First-principles data

PET-OMAD-S (machine-learned potential) predicts that ordered Mg<sub>0.2</sub>Cd<sub>0.6</sub>Hg<sub>0.2</sub>Se<sub>0.2</sub>Te<sub>0.8</sub> [Cm] has a bulk modulus of 40 GPa.
PET-OMat-S (machine-learned potential) gives ZnCdInPN<sub>4</sub> [Pc] a volume of 12.8 Å³ per atom.
SG4 predicts that HfTaWMo [Cmm2] (on the lattice of TiTaWMo) has a density of states within about 0.2 eV of the Fermi level of 0.916 states/eV per atom, a mean Fermi velocity of 4.641 10⁵ m/s, a Drude plasma energy (mean over directions) of 7.335 eV and a resistivity times mean free path, ρλ (mean over directions) of 6.223 10⁻¹⁶ Ω m².
HSE06 gives α-NbPd<sub>3</sub> (+1.8% shear strain between [110] and [001]) (remark: without LO-TO splitting) a highest zone-center phonon of 213 cm⁻¹.